DFT results

regular Al-O bond adjacent to the Al2O3/4H-SiC(0001) interface, 1.3 Å into the amorphous Al2O3 from interface 1, the Si face, (0001), of 4H-SiC against Al2O3, total charge 0, reaction: among the atoms of Al-O + HF, a step that breaks O-H and forms O-H; HSE (remark: one path at one site in one model; not checked against measurements); reaction energy (final less initial state): 0.39 eV
oxygen vacancy near the a-Al2O3/a-SiO2 interface, 6.1 Å into the amorphous SiO2 from interface 1, total charge 0, reaction: among the atoms of Si-Si + HF, a step that breaks F-H and forms Si-H and Si-F; r²SCAN (remark: one path at one site in one model; may include a change elsewhere in the stack; the reactants have a lower arrangement; not checked against measurements); reaction energy (final less initial state): -4.22 eV